At the r2SCAN+rVV10//rev-vdW-DF2 level, CH3OH* → CH2OH* + H* on Ru(10-15) with 0.6 p-cymene molecules per nm² preadsorbed (1.69 nm² cell, cymene: p-cymene) (remark: the same calculation in rev-vdW-DF2 missed its lab check on clean surfaces' barriers; the search may have missed a lower arrangement of the layer; any barrier to entering the layer is left out) shows a transition-state level on the energy profile, with the gas-phase reactant as zero of -0.76 eV.